Computed values

At the PET-OMAD-S+D3(BJ) (machine-learned potential) level, ordered RbSn0.5Ge0.5Br3 (P4/mmm, no. 123) shows a shear modulus (VRH average) of 11.71 GPa, a polycrystalline Young's modulus (Hill) of 30.35 GPa, an elastic constant C11 of 61.30 GPa, an elastic constant C12 of 5.93 GPa, an elastic constant C13 of 6.62 GPa and an elastic constant C33 of 61.51 GPa. Measurements on ScAlO3 (perovskite, Pnma) find a shear modulus of 140 GPa (isotropic aggregate value). According to SevenNet-l3i5 (machine-learned potential), scandium orthoaluminate (R32, no. 155) has a shear modulus (VRH average) of 95.93 GPa, a polycrystalline Young's modulus (Hill) of 247.4 GPa, an elastic constant C11 of 352.6 GPa, an elastic constant C12 of 154.4 GPa, an elastic constant C13 of 117.0 GPa and an elastic constant C33 of 295.5 GPa. According to SevenNet-0 (machine-learned potential), ordered Sn0.5Ge0.5C7 (Amm2, no. 38) has a shear modulus (VRH average) of 201.9 GPa, a polycrystalline Young's modulus (Hill) of 503.5 GPa, a Hill-averaged Poisson ratio of 0.247, a polycrystalline longitudinal sound velocity of 10.66 km/s, a transverse sound velocity vt of the polycrystalline aggregate of 6.183 km/s and a θD from the mean sound velocity of 1065 K. According to MACE-MPA-0 (machine-learned potential), ordered In1.5Al0.5O3 (R32, no. 155) (38% unlike-species pairs, R3 ordering) has a shear modulus (VRH average) of 73.45 GPa, a polycrystalline Young's modulus (Hill) of 192.6 GPa, a Γ-point frequency of the computational cell's topmost phonon branch of 621.0 cm^-1, a total energy with respect to the R3 configuration with 50% unlike-atom pairs of 1.098 meV/atom, a Hill-averaged Poisson ratio of 0.311 and a polycrystalline longitudinal sound velocity of 6.431 km/s. At the MACE-MPA-0 (machine-learned potential) level, Zr2Ir3Pt3B2 (P4mm, no. 99) (remark: doubtful: it relaxed to a cell whose proportions differ from the given one's by over 8%) shows a shear modulus (VRH average) of 41.02 GPa, a polycrystalline Young's modulus (Hill) of 116.0 GPa, an elastic constant C11 of 264.6 GPa, an elastic constant C12 of 194.7 GPa, an elastic constant C13 of 205.6 GPa and an elastic constant C33 of 264.6 GPa. Experiment gives MgSiO3 (enstatite, orthorhombic pyroxene) a shear modulus of 75.7 GPa (298 K, isotropic average). Experiment gives MgSiO3 (phase not stated) a Young's modulus of 90 GPa (ceramic). According to MACE-MPA-0 (machine-learned potential), LiNbO3-type magnesium metasilicate has a shear modulus (VRH average) of 133.8 GPa, a polycrystalline Young's modulus (Hill) of 332.7 GPa, an elastic constant C11 of 447.0 GPa, an elastic constant C12 of 151.6 GPa, an elastic constant C13 of 99.78 GPa and an elastic constant C33 of 367.5 GPa. Experimentally, unstrained HgS (cubic, F-43m) has a C11 of 81.3 GPa, a C12 of 62.2 GPa and a C44 of 26.4 GPa. At the DFT-r2SCAN level, mercury(II) sulfide (F-43m, no. 216) (keeping the HgSe lattice) shows a shear modulus (VRH average) of 16.99 GPa, a polycrystalline Young's modulus (Hill) of 42.79 GPa, an elastic constant C11 of 43.35 GPa, an elastic constant C12 of 22.71 GPa, an elastic constant C44 of 23.73 GPa and a Hill-averaged Poisson ratio of 0.259. At the MACE-MPA-0 (machine-learned potential) level, ordered Mg0.75Zn0.25O (R-3m, no. 166) shows a shear modulus (VRH average) of 90.61 GPa, a polycrystalline Young's modulus (Hill) of 227.2 GPa and a total-energy difference E − E_C2/m of 4.01 meV/atom. According to MACE-MPA-0 (machine-learned potential), MnFeSi4 (I422) has a shear modulus (VRH average) of 68.69 GPa, a polycrystalline Young's modulus (Hill) of 176.9 GPa, an elastic constant C11 of 260.6 GPa, an elastic constant C12 of 99.13 GPa, an elastic constant C13 of 82.27 GPa and an elastic constant C33 of 209.7 GPa. At the PET-OMAD-S (machine-learned potential) level, CdBeSSe (P3m1, no. 156) shows a shear modulus (VRH average) of 25.67 GPa, a polycrystalline Young's modulus (Hill) of 67.85 GPa, an elastic constant C11 of 87.87 GPa, an elastic constant C12 of 45.04 GPa, an elastic constant C13 of 40.83 GPa and an elastic constant C33 of 155.2 GPa. According to MACE-MPA-0 (machine-learned potential), iron orthotantalate (F222, no. 22) has a shear modulus (VRH average) of 61.86 GPa, a polycrystalline Young's modulus (Hill) of 165.2 GPa, a Γ-point frequency of the computational cell's topmost phonon branch of 853.5 cm^-1, a Hill-averaged Poisson ratio of 0.335, a polycrystalline longitudinal sound velocity of 6.210 km/s and a transverse sound velocity vt of the polycrystalline aggregate of 3.091 km/s. Measurements on InAs (F-43m) find a Young's modulus of 76 GPa (polycrystal). Measurements on InAs (zincblende, F-43m) find a shear modulus of 31.4 GPa (isotropic polycrystal average). At the DFT-PBE level, wurtzite indium monoarsenide shows a shear modulus (VRH average) of 24.27 GPa, a polycrystalline Young's modulus (Hill) of 62.39 GPa, an elastic constant C11 of 83.46 GPa, an elastic constant C12 of 35.63 GPa, an elastic constant C13 of 25.08 GPa and an elastic constant C33 of 97.55 GPa. At the MACE-MPA-0 (machine-learned potential) level, AuAgSc2 (Fm-3m, no. 225) shows a shear modulus (VRH average) of 36.47 GPa, a polycrystalline Young's modulus (Hill) of 94.70 GPa, an elastic constant C11 of 112.7 GPa, an elastic constant C12 of 61.10 GPa, an elastic constant C44 of 46.00 GPa and a Hill-averaged Poisson ratio of 0.298. According to SevenNet-0 (machine-learned potential), MgHg3S2Se2 (Amm2) has a shear modulus (VRH average) of 12.57 GPa and a polycrystalline Young's modulus (Hill) of 34.48 GPa. According to PET-OMat-S (machine-learned potential), CsYZn8 (C2/m, no. 12) has a shear modulus (VRH average) of 11.88 GPa and a polycrystalline Young's modulus (Hill) of 29.60 GPa. According to DFT-PBE, ScZnInC2 (P-4m2, no. 115) has a shear modulus (VRH average) of 31.28 GPa, a polycrystalline Young's modulus (Hill) of 84.25 GPa, an elastic constant C11 of 158.4 GPa, an elastic constant C12 of 81.24 GPa and an elastic constant C13 of 37.60 GPa. In the lab, MgO (Fm-3m) shows a shear modulus of 131 GPa. In the lab, MgO (rock-salt, Fm-3m) shows a Young's modulus of 300 GPa. At the DFT-PBE level, wurtzite MgO (P63mc) shows a shear modulus (VRH average) of 47.94 GPa, a polycrystalline Young's modulus (Hill) of 126.2 GPa, an elastic constant C11 of 191.9 GPa, an elastic constant C12 of 94.84 GPa and an elastic constant C13 of 88.15 GPa. According to MACE-MPA-0 (machine-learned potential), IrNi3Si4 (R3, no. 146) has a shear modulus (VRH average) of 61.83 GPa, a polycrystalline Young's modulus (Hill) of 167.8 GPa, an elastic constant C11 of 271.6 GPa, an elastic constant C12 of 151.8 GPa, an elastic constant C13 of 154.8 GPa and an elastic constant C33 of 291.7 GPa. At the MACE-MPA-0 (machine-learned potential) level, MgTeO (R3, no. 146) shows a shear modulus (VRH average) of 10.75 GPa, a polycrystalline Young's modulus (Hill) of 30.24 GPa, an elastic constant C11 of 75.13 GPa, an elastic constant C12 of 52.47 GPa, an elastic constant C13 of 44.09 GPa and an elastic constant C33 of 60.30 GPa. According to PET-MAD-S 1.6 (machine-learned potential), SnSi3 (P3m1) (on the lattice of GeSi3) has a shear modulus (VRH average) of 38.41 GPa, a polycrystalline Young's modulus (Hill) of 104.1 GPa, an elastic constant C11 of 172.9 GPa, an elastic constant C12 of 97.51 GPa, an elastic constant C13 of 77.75 GPa and an elastic constant C33 of 231.1 GPa. At the SevenNet-0+D3(BJ) (machine-learned potential) level, ordered ScGa0.5Al0.5O3 (Cm, no. 8) shows a shear modulus (VRH average) of 66.47 GPa, a polycrystalline Young's modulus (Hill) of 175.1 GPa, a Hill-averaged Poisson ratio of 0.317, a polycrystalline longitudinal sound velocity of 7.647 km/s, a transverse sound velocity vt of the polycrystalline aggregate of 3.956 km/s and a θD from the mean sound velocity of 592.0 K. According to PET-OMat-S (machine-learned potential), SrTiNi2Zn (Amm2, no. 38) has a shear modulus (VRH average) of 20.24 GPa, a polycrystalline Young's modulus (Hill) of 53.72 GPa, a Hill-averaged Poisson ratio of 0.327, a polycrystalline longitudinal sound velocity of 3.747 km/s, a transverse sound velocity vt of the polycrystalline aggregate of 1.900 km/s and a θD from the mean sound velocity of 238.2 K. According to SevenNet-l3i5 (machine-learned potential), BaPbSn2O6 (P4/mmm, no. 123) has a shear modulus (VRH average) of 83.78 GPa, a polycrystalline Young's modulus (Hill) of 209.7 GPa, an elastic constant C11 of 256.0 GPa, an elastic constant C12 of 84.64 GPa, an elastic constant C13 of 80.18 GPa and an elastic constant C33 of 262.5 GPa. According to PET-OMat-S (machine-learned potential), MnRu3 (P4/mmm, no. 123) has a shear modulus (VRH average) of 136.0 GPa, a polycrystalline Young's modulus (Hill) of 297.4 GPa, an elastic constant C11 of 346.3 GPa, an elastic constant C12 of -32.18 GPa, an elastic constant C13 of 59.67 GPa and an elastic constant C33 of 230.3 GPa. According to PET-OMat-S (machine-learned potential), GeSi2 (P3m1) has a shear modulus (VRH average) of 56.18 GPa, a polycrystalline Young's modulus (Hill) of 135.0 GPa, an elastic constant C11 of 157.6 GPa, an elastic constant C12 of 38.77 GPa, an elastic constant C13 of 29.57 GPa and an elastic constant C33 of 167.5 GPa. According to PET-OMAD-S (machine-learned potential), Ca2GaPb (Amm2, no. 38) has a shear modulus (VRH average) of 23.34 GPa, a polycrystalline Young's modulus (Hill) of 57.49 GPa, a Hill-averaged Poisson ratio of 0.232, a polycrystalline longitudinal sound velocity of 3.566 km/s, a transverse sound velocity vt of the polycrystalline aggregate of 2.107 km/s and a θD from the mean sound velocity of 228.3 K. According to DFT-PBE, TaMoCo2 (Cmmm) has a shear modulus (VRH average) of 76.46 GPa, a polycrystalline Young's modulus (Hill) of 207.5 GPa, a Hill-averaged Poisson ratio of 0.357, a polycrystalline longitudinal sound velocity of 5.326 km/s, a transverse sound velocity vt of the polycrystalline aggregate of 2.512 km/s and a θD from the mean sound velocity of 353.2 K. At the PBE+D3(BJ) level, CaMg2Sb2 (P-3m1, no. 164) shows a shear modulus (VRH average) of 28.89 GPa, a polycrystalline Young's modulus (Hill) of 71.33 GPa, an elastic constant C11 of 86.16 GPa, an elastic constant C12 of 30.91 GPa and an elastic constant C13 of 24.47 GPa. According to PBE+D3(BJ), Sb2S3 (R-3m) has a shear modulus (VRH average) of 25.70 GPa, a polycrystalline Young's modulus (Hill) of 63.16 GPa, an elastic constant C11 of 101.7 GPa, an elastic constant C12 of 28.46 GPa and an elastic constant C13 of 20.76 GPa. According to PET-OMat-S (machine-learned potential), SbAlNP (P3m1, no. 156) has a shear modulus (VRH average) of 19.64 GPa, a polycrystalline Young's modulus (Hill) of 54.15 GPa, an elastic constant C11 of 124.5 GPa, an elastic constant C12 of 89.49 GPa, an elastic constant C13 of 41.41 GPa and an elastic constant C33 of 97.29 GPa. At the MACE-MPA-0 (machine-learned potential) level, B3InP4 (P-4m2, no. 115) shows a shear modulus (VRH average) of 41.52 GPa, a polycrystalline Young's modulus (Hill) of 110.4 GPa, an elastic constant C11 of 188.0 GPa, an elastic constant C12 of 36.28 GPa, an elastic constant C13 of 87.98 GPa and an elastic constant C33 of 174.9 GPa. According to SevenNet-0 (machine-learned potential), ordered In0.5GaAl0.5O3 (R3, no. 146) has a shear modulus (VRH average) of 75.89 GPa, a polycrystalline Young's modulus (Hill) of 200.2 GPa, an elastic constant C11 of 324.2 GPa, an elastic constant C12 of 156.6 GPa, an elastic constant C13 of 110.0 GPa and an elastic constant C33 of 275.2 GPa.